Simulation summary

r2SCAN-D4/SMD//B3LYP-D4 gives aqueous-phase OH⁻ attack cleaving the B–O linkage of a B(OH)₂-OSi(OH)₃ cluster representing borosilicate glass (3 extra explicit H2O, [etchant] = 1 M, associative pathway) (remark: this method missed its lab check) a ΔG(separated reactants → reactant complex) at 25 °C of -31.0 kJ mol⁻¹, a ΔG at 25 °C from the separated reactants to the first transition state (B–O bond formation with hydrogen transfer) of 10.5 kJ mol⁻¹, a Gibbs free energy change for forming the intermediate adduct from the separated reactants at 25 °C of -31.6 kJ mol⁻¹, a free energy of the second transition state (B–O bond breaking) relative to the isolated reactants at 25 °C of 9.3 kJ mol⁻¹ and a product-complex free energy at 25 °C, referenced to the free reactants of -35.4 kJ mol⁻¹. ωB97M-V/C-PCM//B3LYP-D4 gives the wet-chemical oxidation of the Ge-Ge bond in a Ge(OH)₃-GeH₃ cluster representing germanium by aqueous PAA (peracetic acid) (3 additional explicit water molecules, 1 M etchant, stepwise oxidation) (remark: this method missed its lab check) a ΔG(separated reactants → reactant complex) at 25 °C of 20.2 kJ mol⁻¹, a Gibbs free energy of the first transition state (Ge-O bond formation) relative to the separated reactants at 25 °C of 72.7 kJ mol⁻¹, a Gibbs free energy change for forming the intermediate adduct from the separated reactants at 25 °C of 69.8 kJ mol⁻¹, a relative Gibbs energy of TS2 at 25 °C (forming Ge–O, breaking Ge–Ge and O–O, separated reactants = 0) of 127.3 kJ mol⁻¹ and a product-complex free energy at 25 °C, referenced to the free reactants of -351.8 kJ mol⁻¹. DLPNO-CCSD(T)/CBS//B3LYP-D4 plus ωB97M-V/SMD solvation predicts that the aqueous cleavage of the Si-N bond of Si(NH2)2(OH)-NHSiH3 (a cluster model of silicon nitride) by OH⁻ (3 further explicit waters, etchant at 1 mol/L, associative path) (remark: this method missed its lab check) has a ΔG(separated reactants → reactant complex) at 25 °C of -4.9 kJ mol⁻¹, a Gibbs free energy of the first transition state (Si-O bond formation) relative to the separated reactants at 25 °C of 55.4 kJ mol⁻¹, a G(first intermediate, adduct) − G(separated reactants) at 25 °C of 22.8 kJ mol⁻¹, a ΔG of TS2 vs. separated reactants (H transfer, 25 °C) of 59.1 kJ mol⁻¹, a ΔG of the second intermediate vs. separated reactants (adduct, 25 °C) of 56.0 kJ mol⁻¹ and a product-complex free energy at 25 °C, referenced to the free reactants of -21.3 kJ mol⁻¹. PBE0-D3(BJ)/SMD//B3LYP-D4 gives the aqueous cleavage of the Si-N bond of Si(OSi(OH)3)(OH)2-NHSiH3 (a cluster model of nitride with silica on it) by acid hydrolysis with H3O⁺ (3 further explicit waters, etchant at 1 mol/L, associative path) (remark: this method missed its lab check) a ΔG(separated reactants → reactant complex) at 25 °C of 16.0 kJ mol⁻¹, a Gibbs free energy of the first transition state (Si-O bond formation) relative to the separated reactants at 25 °C of 36.7 kJ mol⁻¹, a G(first intermediate, adduct) − G(separated reactants) at 25 °C of 20.2 kJ mol⁻¹, a ΔG of the second intermediate vs. separated reactants (adduct, 25 °C) of 30.2 kJ mol⁻¹, a free energy at 25 °C of the third activated complex (cleavage of the Si-N bond) with the separated reactants taken as zero of 38.7 kJ mol⁻¹ and a product-complex free energy at 25 °C, referenced to the free reactants of -40.6 kJ mol⁻¹. PBE0-D3(BJ)/SMD//B3LYP-D4 predicts that OH⁻-induced Si–O bond scission in Si(OSiH₃)(CH₃)₂–OSiH₃ (low-k OSG cluster model) in aqueous solution (3 extra explicit H2O, [etchant] = 1 M, associative pathway) (remark: this method missed its lab check) has a ΔG(separated reactants → reactant complex) at 25 °C of 35.0 kJ mol⁻¹, a Gibbs free energy of the first transition state (Si-O bond formation) relative to the separated reactants at 25 °C of 70.9 kJ mol⁻¹, a Gibbs free energy change for forming the intermediate adduct from the separated reactants at 25 °C of 53.2 kJ mol⁻¹, a free energy of the second transition state (Si–O bond breaking) relative to the isolated reactants at 25 °C of 63.3 kJ mol⁻¹ and a product-complex free energy at 25 °C, referenced to the free reactants of 1.4 kJ mol⁻¹. LC-ωPBE-D3(BJ)/SMD//B3LYP-D4 gives the aqueous Si(OH)₂F-CH₂SiH₃ + F⁻ reaction (Si-C cleavage, SiC or SiCO cluster model) (3 extra explicit H2O, [etchant] = 1 M, associative pathway) (remark: this method missed its lab check) a ΔG(separated reactants → reactant complex) at 25 °C of 21.1 kJ mol⁻¹, a Gibbs free energy of the first transition state (Si-F bond formation) relative to the separated reactants at 25 °C of 44.8 kJ mol⁻¹, a Gibbs free energy change for forming the intermediate adduct from the separated reactants at 25 °C of 27.6 kJ mol⁻¹, a ΔG_TS2 relative to the free reactants (Si-C breaking with H transfer, T = 25 °C) of 162.8 kJ mol⁻¹ and a product-complex free energy at 25 °C, referenced to the free reactants of -65.7 kJ mol⁻¹. ωB97M-V/SMD//B3LYP-D4 predicts that P–O bond cleavage in PO(OH)₂-OPO(OH)₂ (a cluster model of phosphosilicate glass) by OH⁻ in aqueous solution (3 extra explicit H2O, [etchant] = 1 M, dissociative mechanism) (remark: this method missed its lab check) has a ΔG(separated reactants → reactant complex) at 25 °C of -115.8 kJ mol⁻¹, a G_INT − ΣG(isolated reactants) at 25 °C for the bond-broken intermediate with the vacated site unoccupied of -4.9 kJ mol⁻¹ and a product-complex free energy at 25 °C, referenced to the free reactants of -143.9 kJ mol⁻¹. ωB97M-V/C-PCM//B3LYP-D4 predicts that the aqueous cleavage of the Ga-O bond of Ga(OH)2(H2O)-OSn(OH)3 (a cluster model of an oxide of In, Ga, Zn or Sn, such as IGZO or ITO) by H3PO4 (3 further explicit waters, etchant at 1 mol/L, a path on which the metal first binds the new group) (remark: this method missed its lab check; includes the metal's uptake of water; the metal may hold too few waters; forms with a further bridge, which can be much lower, were left out) has a ΔG(separated reactants → reactant complex) at 25 °C of -62.0 kJ mol⁻¹, a ΔG at 25 °C from the separated reactants to the first transition state (Ga–O bond formation with hydrogen transfer) of -67.3 kJ mol⁻¹, a ΔG(separated reactants → intermediate) at 25 °C, with the bond still intact and a new ligand other than water on the metal of -87.6 kJ mol⁻¹ and a product-complex free energy at 25 °C, referenced to the free reactants of -59.0 kJ mol⁻¹. ωB97M-V/SMD//B3LYP-D4 predicts that the H₂O₂-induced oxidation in water of the In–Sb linkage in an InCl₂(H₂O)–SbH₂ cluster representing InSb (3 additional explicit water molecules, 1 M etchant, stepwise oxidation) (remark: this method missed its lab check; includes the metal's uptake of water; the metal may hold too few waters) has a ΔG(separated reactants → reactant complex) at 25 °C of 12.0 kJ mol⁻¹, a Gibbs energy of the first intermediate relative to the separated reactants (with the bond whole and no new group other than water on the metal after the oxidant has split, 25 °C) of -205.7 kJ/mol, a Gibbs free energy of TS2 (2 H transfers) relative to the separated reactants at 25 °C of -203.5 kJ mol⁻¹, a Gibbs energy of the second intermediate relative to the separated reactants (with the bond whole and no new group other than water on the metal after the oxidant has split, 25 °C) of -246.0 kJ/mol and a product-complex free energy at 25 °C, referenced to the free reactants of -283.9 kJ mol⁻¹. LC-ωPBE-D3(BJ)/SMD//B3LYP-D4 predicts that H₃PO₄-induced splitting of Ge(SiH₃)(OH)₂-SiH₃ (SiGe model cluster) at its Ge–Si bond under aqueous conditions (reactants plus 3 explicit H2O, etchant conc. 1 M, direct non-adduct route) (remark: this method missed its lab check) has a ΔG(separated reactants → reactant complex) at 25 °C of 14.8 kJ mol⁻¹, a Gibbs free energy of the intermediate (bond cleaved, new group on the central atom) relative to the separated reactants at 25 °C of 161.4 kJ mol⁻¹, a Gibbs free energy of TS2 (2 H transfers) relative to the separated reactants at 25 °C of 163.3 kJ mol⁻¹ and a product-complex free energy at 25 °C, referenced to the free reactants of -7.8 kJ mol⁻¹. r2SCAN-D4/SMD//B3LYP-D4 predicts that the aqueous oxidation of the Si-Si bond of SiF-Si under the dimer of a nine-atom cage cut from Si(100) and capped with H (a cluster model of silicon) by H2O2 (3 additional explicit water molecules, 1 M etchant, stepwise oxidation) (remark: this method missed its lab check) has a ΔG(separated reactants → reactant complex) at 25 °C of 27.6 kJ mol⁻¹, a ΔG at 25 °C from the separated reactants to the first transition state (Si–O bond formation with hydrogen transfer) of 57.0 kJ mol⁻¹, a Gibbs free energy change for forming the intermediate adduct from the separated reactants at 25 °C of 47.1 kJ mol⁻¹, a Gibbs free energy of TS2 (Si–O bond formation, Si–Si and O–O bond cleavage, 2 H transfers) relative to the separated reactants at 25 °C of 33.5 kJ mol⁻¹ and a product-complex free energy at 25 °C, referenced to the free reactants of -481.7 kJ mol⁻¹. ωB97M-V/C-PCM//B3LYP-D4 gives the aqueous cleavage of the Si-O bond of SiH3-OSiH3 (a cluster model of hydrogen silsesquioxane) by HF2⁻ (3 further explicit waters, etchant at 1 mol/L, associative path) (remark: this method missed its lab check) a ΔG(separated reactants → reactant complex) at 25 °C of 39.8 kJ mol⁻¹, a free energy of activation from the separated reactants to the first transition state at 25 °C (Si–F bond formation with 2 hydrogen transfers) of 64.3 kJ mol⁻¹, a Gibbs free energy change for forming the intermediate adduct from the separated reactants at 25 °C of 28.9 kJ mol⁻¹, a free energy of the second transition state (Si–O bond breaking and 2 hydrogen transfers) with respect to the isolated reactants at 25 °C of 49.5 kJ mol⁻¹ and a product-complex free energy at 25 °C, referenced to the free reactants of 10.2 kJ mol⁻¹. ωB97M-V/C-PCM//B3LYP-D4 gives the aqueous cleavage of the Si-C bond of Si(OH)3-CH2SiH3 (a cluster model of SiC or SiCO) by HF (1 further explicit water, etchant at 1 mol/L, dissociative path) (remark: this method missed its lab check) a ΔG(separated reactants → reactant complex) at 25 °C of 21.8 kJ mol⁻¹, a Gibbs energy of the first transition state relative to the separated reactants (Si-C breaks and 2 H transfers, 25 °C) of 167.0 kJ/mol, a G_INT − ΣG(isolated reactants) at 25 °C for the bond-broken intermediate with the vacated site unoccupied of 127.1 kJ mol⁻¹, a ΔG‡ of TS2 measured from the separated reactants at 25 °C (Si–F formation with 2 H transfers) of 153.5 kJ mol⁻¹ and a product-complex free energy at 25 °C, referenced to the free reactants of -80.4 kJ mol⁻¹. ωB97M-V/SMD//B3LYP-D4 predicts that the aqueous cleavage of the Si-N bond of Si(OH)2-NH in the ring Si(OH)2NH(SiH2NH) (a cluster model of silicon nitride) by water (3 further explicit waters, in pure water, associative path) (remark: this method missed its lab check) has a ΔG(separated reactants → reactant complex) at 25 °C of 15.0 kJ mol⁻¹, a Gibbs free energy of the first transition state (Si-O bond formation) relative to the separated reactants at 25 °C of 42.9 kJ mol⁻¹, a Gibbs free energy change for forming the intermediate adduct from the separated reactants at 25 °C of 33.6 kJ mol⁻¹ and a product-complex free energy at 25 °C, referenced to the free reactants of -93.8 kJ mol⁻¹. LC-ωPBE-D3(BJ)/SMD//B3LYP-D4 predicts that the aqueous cleavage of the Si-O bond of Si(OH)2-O in the ring Si(OH)2O(SiH2O)3 (a cluster model of SiO2) by water (associative pathway in pure water, 3 extra explicit H2O) (remark: this method missed its lab check) has a ΔG(separated reactants → reactant complex) at 25 °C of 13.8 kJ mol⁻¹, a Gibbs free energy of the first transition state (Si-O bond formation) relative to the separated reactants at 25 °C of 55.0 kJ mol⁻¹, a G(first intermediate, adduct) − G(separated reactants) at 25 °C of 53.3 kJ mol⁻¹, a ΔG of the second intermediate vs. separated reactants (adduct, 25 °C) of 84.0 kJ mol⁻¹ and a product-complex free energy at 25 °C, referenced to the free reactants of 25.4 kJ mol⁻¹. ωB97M-V/C-PCM//B3LYP-D4 gives the aqueous cleavage of the Si-O bond of Si(CH3)2-O in the ring Si(CH3)2O(SiH2O)2 (a cluster model of a low-k organosilicate) by water (model with 3 extra explicit waters, reacting directly in pure water without forming an adduct) (remark: this method missed its lab check) a ΔG(separated reactants → reactant complex) at 25 °C of 31.2 kJ mol⁻¹, a relative free energy of the TS (Si-O formation, Si-O cleavage and 4 H transfers, separated reactants = 0, 25 °C) of 142.5 kJ mol⁻¹ and a product-complex free energy at 25 °C, referenced to the free reactants of 12.0 kJ mol⁻¹. ωB97M-V/SMD//B3LYP-D4 predicts that the tin-oxo resist model compound Sn(OH)₃-OSn(OH)₂CH₃ undergoing Sn–O cleavage by H₃PO₄ in aqueous medium (3 additional explicit water molecules, 1 M etchant, pathway in which the metal first binds the incoming group) (remark: this method missed its lab check; includes the metal's uptake of water; the metal may hold too few waters; forms with a further bridge, which can be much lower, were left out) has a ΔG(separated reactants → reactant complex) at 25 °C of -35.2 kJ mol⁻¹, a Gibbs free energy of the first transition state (Sn-O bond formation) relative to the separated reactants at 25 °C of -27.8 kJ mol⁻¹, a ΔG(separated reactants → intermediate) at 25 °C, with the bond still intact and a new ligand other than water on the metal of -87.1 kJ mol⁻¹ and a product-complex free energy at 25 °C, referenced to the free reactants of -34.9 kJ mol⁻¹. PBE0-D3(BJ)/SMD//B3LYP-D4 predicts that OH⁻ attack on the germanium model cluster GeH(GeH₃)(OH)-H in water with cleavage of the Ge–H bond (3 extra explicit H2O, [etchant] = 1 M, associative pathway) (remark: this method missed its lab check) has a ΔG(separated reactants → reactant complex) at 25 °C of 12.0 kJ mol⁻¹, a ΔG at 25 °C from the separated reactants to the first transition state (Ge–O bond formation with hydrogen transfer) of 41.0 kJ mol⁻¹, a G(first intermediate, adduct) − G(separated reactants) at 25 °C of 35.6 kJ mol⁻¹, a free energy of the second transition state (Ge–H bond breaking) relative to the isolated reactants at 25 °C of 109.7 kJ mol⁻¹, a Gibbs free energy of the second intermediate (bond cleaved, new group on the central atom) relative to the separated reactants at 25 °C of 85.3 kJ mol⁻¹ and a TS3 free energy referenced to the free reactants (H transfer, 25 °C) of 88.5 kJ mol⁻¹. r2SCAN-D4/SMD//B3LYP-D4 gives the aqueous-phase reaction of HF plus H₃PO₄ with the low-k SiCOH model cluster Si(OSiH₃)₂(CH₃)–OSiH₃ that breaks the Si–O bond (microsolvated by 3 additional H2O, c(preassociated etchant) = 1 mol/L, associative path) (remark: this method missed its lab check) a ΔG(separated reactants → reactant complex) at 25 °C of 26.6 kJ mol⁻¹, a ΔG at 25 °C from the separated reactants to the first transition state (Si–F bond formation with hydrogen transfer) of 73.3 kJ mol⁻¹, a G(first intermediate, adduct) − G(separated reactants) at 25 °C of 59.9 kJ mol⁻¹, a ΔG of the second intermediate vs. separated reactants (adduct, 25 °C) of 52.4 kJ mol⁻¹, a free energy at 25 °C of the third activated complex (cleavage of the Si-O bond) with the separated reactants taken as zero of 54.6 kJ mol⁻¹ and a product-complex free energy at 25 °C, referenced to the free reactants of 20.0 kJ mol⁻¹. ωB97M-V/SMD//B3LYP-D4 gives the cleavage of the Si-N bond in Si(NHSiH₃)(OH)₂-NHSiH₃ (a Si3N4 model cluster) by aqueous F⁻ (3 extra explicit H2O, [etchant] = 1 M, associative pathway) (remark: this method missed its lab check) a ΔG(separated reactants → reactant complex) at 25 °C of 22.0 kJ mol⁻¹, a Gibbs free energy of the first transition state (Si-F bond formation) relative to the separated reactants at 25 °C of 45.5 kJ mol⁻¹, a G(first intermediate, adduct) − G(separated reactants) at 25 °C of 30.7 kJ mol⁻¹, a ΔG of the second intermediate vs. separated reactants (adduct, 25 °C) of 59.0 kJ mol⁻¹, a ΔG‡ for Si-N cleavage with H transfer via TS3 measured from the separated reactants at 25 °C of 64.8 kJ mol⁻¹ and a product-complex free energy at 25 °C, referenced to the free reactants of 5.9 kJ mol⁻¹. r2SCAN-D4/SMD//B3LYP-D4 predicts that splitting of Si(CH₃)₃–CH₃ (a cluster mimicking low-k organosilica) at the Si–C bond by HF under aqueous conditions (reactants plus 3 explicit H2O, etchant conc. 1 M, direct non-adduct route) (remark: this method missed its lab check) has a ΔG(separated reactants → reactant complex) at 25 °C of 26.0 kJ mol⁻¹, a Gibbs free energy of the first transition state (H transfer) relative to the separated reactants at 25 °C of 150.2 kJ mol⁻¹, a ΔG of the pre-cleavage intermediate measured from the separated reactants at 25 °C of 142.8 kJ mol⁻¹, a Gibbs energy of the second transition state relative to the separated reactants (Si-F forms and Si-C breaks, 25 °C) of 150.5 kJ/mol and a product-complex free energy at 25 °C, referenced to the free reactants of -89.2 kJ mol⁻¹. PBE0-D3(BJ)/SMD//B3LYP-D4 gives aqueous Si-Ge scission with F⁻ as the etching species (Si(OH)₃-GeH₃ cluster for SiGe) (3 extra explicit H2O, [etchant] = 1 M, associative pathway) (remark: this method missed its lab check) a ΔG(separated reactants → reactant complex) at 25 °C of 9.3 kJ mol⁻¹, a Gibbs free energy of the first transition state (Si-F bond formation) relative to the separated reactants at 25 °C of 41.1 kJ mol⁻¹, a G(first intermediate, adduct) − G(separated reactants) at 25 °C of 32.3 kJ mol⁻¹, a free energy of the second transition state (Si–Ge bond breaking) relative to the isolated reactants at 25 °C of 34.5 kJ mol⁻¹, a Gibbs free energy of the second intermediate (bond cleaved, new group on the central atom) relative to the separated reactants at 25 °C of 1.7 kJ mol⁻¹ and a TS3 free energy referenced to the free reactants (H transfer, 25 °C) of 13.8 kJ mol⁻¹. ωB97M-V/SMD//B3LYP-D4 predicts that the oxidation of the Ge-Si bond in the SiGe cluster model GeHF₂-SiH₃ by aqueous peracetic acid (3 additional explicit water molecules, 1 M etchant, stepwise oxidation) (remark: this method missed its lab check) has a ΔG(separated reactants → reactant complex) at 25 °C of 20.6 kJ mol⁻¹, a ΔG of the pre-cleavage intermediate measured from the separated reactants at 25 °C of 69.4 kJ mol⁻¹, a Gibbs energy of the second transition state relative to the separated reactants (2 Ge-O bonds form, Ge-Si breaks, O-O breaks and 2 H transfers, 25 °C) of 78.9 kJ/mol and a product-complex free energy at 25 °C, referenced to the free reactants of -437.3 kJ mol⁻¹. r2SCAN-D4/SMD//B3LYP-D4 predicts that the aqueous cleavage of the Si-O bond of Si(CH2Cl)(OH)2-OSiH3 (a cluster model of a low-k film or a silane's monolayer) by acid hydrolysis with H3O⁺ (3 extra explicit H2O, [etchant] = 1 M, associative pathway) (remark: this method missed its lab check; probably too high, as the hydronium must stay beside the bond) has a ΔG(separated reactants → reactant complex) at 25 °C of 31.0 kJ mol⁻¹, a Gibbs free energy change for forming the intermediate adduct from the separated reactants at 25 °C of 88.7 kJ mol⁻¹, a Gibbs free energy of TS2 (Si–O bond cleavage with H transfer) relative to the separated reactants at 25 °C of 88.1 kJ mol⁻¹ and a product-complex free energy at 25 °C, referenced to the free reactants of 48.8 kJ mol⁻¹. ωB97M-V/SMD//B3LYP-D4 gives acid hydrolysis of the Si–N bond in the silicon nitride cluster model Si(OH)₃-NH₂ by H₃O⁺ in aqueous solution (no further explicit waters, etchant at 1 mol/L, associative path) (remark: this method missed its lab check; with so few waters the separated reactants lie too high, so the etchant seems too reactive) a ΔG(separated reactants → reactant complex) at 25 °C of -65.3 kJ mol⁻¹, a Gibbs free energy of the first transition state (Si-O bond formation) relative to the separated reactants at 25 °C of -62.7 kJ mol⁻¹, a Gibbs free energy change for forming the intermediate adduct from the separated reactants at 25 °C of -64.2 kJ mol⁻¹, a Gibbs free energy of TS2 (Si–N bond cleavage with H transfer) relative to the separated reactants at 25 °C of 4.0 kJ mol⁻¹ and a product-complex free energy at 25 °C, referenced to the free reactants of -133.8 kJ mol⁻¹. ωB97M-V/SMD//B3LYP-D4 predicts that aqueous V-O scission with F⁻ as the etching species (VO(OH)₂-OVO(OH)₂ cluster for V₂O₅) (3 additional explicit water molecules, 1 M etchant, pathway in which the metal first binds the incoming group) (remark: this method missed its lab check; includes the metal's uptake of water; the metal may hold too few waters; forms with a further bridge, which can be much lower, were left out) has a ΔG(separated reactants → reactant complex) at 25 °C of 10.5 kJ mol⁻¹, a ΔG at 25 °C from the separated reactants to the first transition state (V–F bond formation with hydrogen transfer) of 30.4 kJ mol⁻¹, a relative free energy ΔG of IM1 at 25 °C (bond still intact, new ligand other than water at the metal centre, separated reactants taken as zero) of -8.2 kJ mol⁻¹, a G(INT2) − G(separated reactants) at 25 °C (bond intact, new non-aqua ligand on the metal) of 3.8 kJ mol⁻¹, a free energy at 25 °C of the third activated complex (cleavage of the V-O bond) with the separated reactants taken as zero of 25.0 kJ mol⁻¹ and a product-complex free energy at 25 °C, referenced to the free reactants of 12.6 kJ mol⁻¹. ωB97M-V/SMD//B3LYP-D4 gives the attack of OH⁻ on SiF₃-CH(SiH₃)₂ (a cluster representing SiC or SiCO) with Si–C cleavage in water (3 extra explicit H2O, [etchant] = 1 M, associative pathway) (remark: this method missed its lab check) a ΔG(separated reactants → reactant complex) at 25 °C of 31.7 kJ mol⁻¹, a G(first intermediate, adduct) − G(separated reactants) at 25 °C of -65.4 kJ mol⁻¹, a Gibbs energy of the second transition state relative to the separated reactants (Si-C breaks, 25 °C) of 60.4 kJ/mol, a Gibbs free energy of the second intermediate (bond cleaved, new group on the central atom) relative to the separated reactants at 25 °C of 45.2 kJ mol⁻¹ and a product-complex free energy at 25 °C, referenced to the free reactants of -146.5 kJ mol⁻¹. ωB97M-V/C-PCM//B3LYP-D4 gives HBr-induced splitting of Ga(OH)₂(H₂O)-OGa(OH)₂(H₂O) (Ga₂O₃ model cluster) at its Ga–O bond under aqueous conditions (route starting with metal binding of the new group, in 1 M pre-associated etchant with 3 extra explicit solvent waters) (remark: this method missed its lab check; includes the metal's uptake of water; the metal may hold too few waters; forms with a further bridge, which can be much lower, were left out) a ΔG(separated reactants → reactant complex) at 25 °C of -7.0 kJ mol⁻¹, a ΔG(separated reactants → intermediate) at 25 °C, with the bond still intact and a new ligand other than water on the metal of -55.4 kJ mol⁻¹, a free energy of the second transition state (Ga–O bond breaking) relative to the isolated reactants at 25 °C of -25.9 kJ mol⁻¹ and a product-complex free energy at 25 °C, referenced to the free reactants of -46.2 kJ mol⁻¹. ωB97M-V/SMD//B3LYP-D4 gives the aqueous cleavage of the Si-O bond of Si((CH2)3NH2)(OH)2-OSiH3 (a cluster model of a low-k film or a silane's monolayer) by OH⁻ (3 further explicit waters, etchant at 1 mol/L, associative path) (remark: this method missed its lab check) a ΔG(separated reactants → reactant complex) at 25 °C of -5.9 kJ mol⁻¹, a Gibbs free energy of the first transition state (Si-O bond formation) relative to the separated reactants at 25 °C of 53.2 kJ mol⁻¹, a Gibbs free energy change for forming the intermediate adduct from the separated reactants at 25 °C of 31.1 kJ mol⁻¹, a free energy of the second transition state (Si–O bond breaking) relative to the isolated reactants at 25 °C of 49.0 kJ mol⁻¹ and a product-complex free energy at 25 °C, referenced to the free reactants of -0.9 kJ mol⁻¹. ωB97M-V/SMD//B3LYP-D4 predicts that the aqueous cleavage of the Si-Sn bond of Si(OH)3-SnH3 (a cluster model of SiGeSn) by F⁻ (3 further explicit waters, etchant at 1 mol/L, associative path) (remark: this method missed its lab check) has a ΔG(separated reactants → reactant complex) at 25 °C of 17.2 kJ mol⁻¹, a Gibbs free energy of the first transition state (Si-F bond formation) relative to the separated reactants at 25 °C of 31.1 kJ mol⁻¹, a G(first intermediate, adduct) − G(separated reactants) at 25 °C of 13.1 kJ mol⁻¹, a Gibbs free energy of the second intermediate (bond cleaved, new group on the central atom) relative to the separated reactants at 25 °C of -33.8 kJ mol⁻¹, a TS3 free energy referenced to the free reactants (H transfer, 25 °C) of 3.6 kJ mol⁻¹ and a product-complex free energy at 25 °C, referenced to the free reactants of -63.6 kJ mol⁻¹. DLPNO-CCSD(T)/CBS//B3LYP-D4 plus ωB97M-V/SMD solvation gives NH₃-induced splitting of SiF₃-OSiH₃ (SiO₂ model cluster) at its Si–O bond under aqueous conditions (3 extra explicit H2O, [etchant] = 1 M, associative pathway) (remark: this method missed its lab check) a ΔG(separated reactants → reactant complex) at 25 °C of 35.0 kJ mol⁻¹, a G(first intermediate, adduct) − G(separated reactants) at 25 °C of 20.3 kJ mol⁻¹, a Gibbs free energy of TS2 (Si–N bond formation) relative to the separated reactants at 25 °C of 43.8 kJ mol⁻¹, a ΔG of the second intermediate vs. separated reactants (adduct, 25 °C) of 0.0 kJ mol⁻¹, a ΔG(TS3, 2 H transfers) vs. separated reactants at 25 °C of 33.4 kJ mol⁻¹ and a Gibbs free energy of the third intermediate (adduct) relative to the separated reactants at 25 °C of 22.2 kJ mol⁻¹. LC-ωPBE-D3(BJ)/SMD//B3LYP-D4 gives the aqueous scission of the silicon–oxygen bond in Si(OH)F₂-OSi(OH)₃ (a molecular model for SiO₂) by HF in the presence of H₃O⁺ (microsolvated by 3 additional H2O, c(preassociated etchant) = 1 mol/L, associative path) (remark: this method missed its lab check) a ΔG(separated reactants → reactant complex) at 25 °C of 22.7 kJ mol⁻¹, a Gibbs free energy of the first transition state (Si-F bond formation) relative to the separated reactants at 25 °C of 41.8 kJ mol⁻¹, a G(first intermediate, adduct) − G(separated reactants) at 25 °C of 18.6 kJ mol⁻¹, a ΔG of TS2 vs. separated reactants (H transfer, 25 °C) of 40.1 kJ mol⁻¹, a ΔG of the second intermediate vs. separated reactants (adduct, 25 °C) of 38.1 kJ mol⁻¹ and a free energy at 25 °C of the third activated complex (cleavage of the Si-O bond) with the separated reactants taken as zero of 46.9 kJ mol⁻¹.